Simulation summary

## non-crystalline InGaZnO4 formed by cooling at 3 kelvin per picosecond, interstitial H (charge 0; as H on metal; nearest metals Zn at 1.8 Å, Zn at 1.9 Å, In at 2.5 Å, Ga at 2.8 Å and Zn at 3.4 Å)
r²SCAN results
remark: not checked against measurements; a learned potential made the glass; the structure isn't a minimum in HSE06; this form is never the stable one in HSE06
standard deviation of the whole ESR pattern from In, Ga and H hyperfine splittings: 17.5 mT
standard deviation of the whole ESR pattern from In, Ga and H hyperfine splittings (without the nucleus that adds most): 9.2 mT
participation ratio of the spin (as a share of a cell of about 170 atoms): 0.048